Calculated properties

## LiRhS2 (P-3m1)
PET-MAD-S 1.6 (machine-learned potential) results
elastic constant C44: 33.62 GPa
Poisson's ratio (Hill average): 0.275
longitudinal speed of sound in a polycrystal: 5.411 km/s
transverse speed of sound in a polycrystal: 3.013 km/s
elastic Debye temperature: 399.1 K

## Ta3Sb2 (R-3m), lattice fixed to that of Sc3Sb2
r²SCAN+SOC results
density of states within about 0.2 eV of the Fermi level: 0.591 states/eV per atom